Calculations on the reaction O-H* + SiH3Cl → O-SiH3* + HCl (first ligand exchange) on OH-functionalized amorphous SiO$_2$ (4.1 groups/nm²) (1.45 nm² supercell) with r²SCAN+rVV10 (remark: one patch of a glass that a learned potential made; charges from the smooth valence density) yield a Bader charge of the reacting O atom at the transition state of -1.53 e, a Bader charge of the reacting H atom at the transition state of 0.70 e, a Bader charge of the reacting Si atom at the transition state of 2.70 e and a Bader charge of the reacting Cl atom at the transition state of -0.75 e.